The reaction BH3(g) + H* → BH2* + H2(g) (exchange with a surface group; the two bonds swap partners) at a surface Si atom on H-covered Si(001)-2×1, strained by −1.5% in its plane (2.29 nm² cell) was studied in RPBE//r2SCAN+rVV10 (remark: not checked against measurements), where its energy of adsorption before reaction, with negative values for bound states equals -0.46 eV, its reaction energy ΔE, separated reactants → separated products equals 0.17 eV, its reaction energy ΔE, separated reactants → adsorbed products (before desorption) equals 0.17 eV and its desorption energy of the gaseous product equals -0.01 eV.
The etch step (*O)2SiF2 + CHF3(g) → (*O)SiF3 + *OCHF2 (CHF3 breaking the Si-O back bond; once the site has reacted with 1 HF) on low-cristobalite SiO₂(101) carrying 4.9 single silanol (≡Si–OH) sites per nm² (A_cell = 1.63 nm²) was studied in HSE06-D3(BJ)//r2SCAN+rVV10 with a ωB97M-V cluster correction (remark: not checked against measurements), where its energy change on adsorption of the intact reactant (negative if bound) equals -0.25 eV and its energy change on forming the product from the separated reactants equals 0.06 eV.